Computed values

Task: estimate the r²SCAN result for a nearest-neighbor La_Al–V_O pair in alpha-Al2O3 (defect charge of 0) (remark: such values missed their lab check, which had only other elements).
Answer: initial-state Al 2p binding-energy shift from the perfect crystal (one atom 2.3 Å from the defect's centre) -0.29 eV, initial-state Al 2p binding-energy shift from the perfect crystal (one atom 2.4 Å from the defect's centre) -0.04 eV and initial-state Al 2p binding-energy shift from the perfect crystal (one atom 2.5 Å from the defect's centre) -0.23 eV